Computed values

compound	space group	method	result
tetragonal Al3 Cd1 Li1 P4	P-4m2	hybrid DFT (HSE06)	calculated least direct gap 1.80 eV
orthorhombic Li1 O4 Ta1 Zn1	Imma	r²SCANh	static permittivity 44.8
orthorhombic Ag1 Mg2 S4 Sc1	Cmmm	r²SCAN+rVV10	energy of formation -1.54 eV per atom
orthorhombic In1 K5 Se4	Pmn2<sub>1</sub>	r²SCAN+rVV10	lattice thermal conductivity in its best direction at 300 K by the Boltzmann equation in r2SCAN 0.90 W/(m K)